Calculations on Li substituting for As in Cu3AsS4 (space group P-43m) (1 in 8) with MACE-MPA-0 (machine-learned potential) yield an energy of substitution of -1.21 eV.
With PET-OMat-S (machine-learned potential), we obtain for Ti₃Se₂S₃Te (space group P1) (remark: doubtful: it includes the strain energy of another functional's geometry) a formation enthalpy of -1.13 eV per atom.